Computed values

InGaZnO4 (amorphous, low density, 4.75 g/cm³), O atom (bonded to 1 In and 2 Ga; 3.74 Å from the defect) at interstitial H (charge -1; as a hydroxyl; nearest metals Ga at 2.3 Å, In at 2.6 Å, Zn at 3.0 Å, Ga at 3.1 Å and In at 3.1 Å)
functional: r2SCAN
remark: not checked against measurements; a learned potential made the glass; metals trap two of the electrons, and in HSE06 such forms are almost never as stable as charge +1; without the cell's charged background, about 0.2 eV higher per unit of positive charge; with the core hole its sign may differ
O 1s XPS binding energy shift (initial-state approximation) referenced to the mean of all O sites in the defect-free film: 0.32 eV
initial-state ΔBE(O 1s) vs. the same atom without the defect: 0.13 eV